tetragonal GaO (space group No. 92), Cl atom occupying an O lattice site / hybrid DFT (HSE06) / (+/−) charge transition level above the VBM 3.24 eV / (+/−) charge transition level below the CBM 1.62 eV
tetragonal Bi4Sc5Te (space group No. 87), (100) surface plane, a half-occupied layer of ScTe termination above ScBi / r2SCAN+rVV10 / outward shift δz of outer Sc atoms with respect to mid-slab -0.34 Å / outward shift δz of outer Te atoms with respect to mid-slab 0.08 Å
B-Ta2O5 (space group C2/c), Al on Ta's site / hybrid DFT (HSE06) (remark: further charges may be stable) / emission FWHM at 300 K for electron capture in charge state -1 0.82 eV
monoclinic SrCu2Se2O6Cl2 (space group No. 4), (100) surface plane, O termination above SrSeCl, from the bulk band edges / hybrid DFT (HSE06) / IP 8.11 eV